Computed values

Calculations on orthorhombic Ga$_{4}$AlInN$_{6}$ in #65 (+1.6% uniaxial strain parallel to [001]) with rev-vdW-DF2 yield an atomic volume of 10.3 Å³ per atom.
Calculations on rhombohedral RbNCO in #160 with DFT-r2SCAN yield a crystallographic density D$_{x}$ of 2.301 g/cm³, a mean nearest-neighbour distance of 1.638 Å, a cell length a of 4.426 Å, a c of 16.27 Å and a mean distance d$_{avg}$ of the 6 nearest atoms from the Rb site of 2.968 Å.
Calculations on monoclinic Cu2GeS3 in Cc with DFT-PBEsol (remark: doubtful: it relaxed to a cell whose proportions differ from the given one's by over 8%) yield an atomic volume of 17.9 Å³ per atom.
Calculations on monoclinic C$_{26}$H$_{10}$F$_{4}$S$_{4}$ in #14 (0.5 GPa) with RS-DDH yield a calculated smallest direct gap of 3.455 eV.
With DFT-r2SCAN, we obtain for orthorhombic RhPtCuAl$_{3}$ in #25 a near-Fermi-level density of states (DOS, window half-width ≈ 0.2 eV) of 0.478 states/eV per atom.
With HSEsol, we obtain for tetragonal Ta$_{4}$Rh in #87 a near-Fermi-level density of states (DOS, window half-width ≈ 0.2 eV) of 0.506 states/eV per atom.
With DFT-HSE06, we obtain for monoclinic KRuO$_{3}$ in #14 (biaxial ε$_{∥}$ = +0.5%, (001) plane) a largest O–ligand distance in the first coordination shell of 2.036 Å.
Calculations on Sr2PI in R-3m (on the lattice of Sr2AsI) with DFT-r2SCAN yield a calculated bandgap of 2.06 eV.